MS-B86bl run on SnHfNb2S8 (P2/m), neutral Sn-on-Nb antisite defect (Sn_Nb) (site 1 of 2), 24-atom cell finished: density of states within about 0.4 eV of the Fermi energy = 0.369 states/eV per atom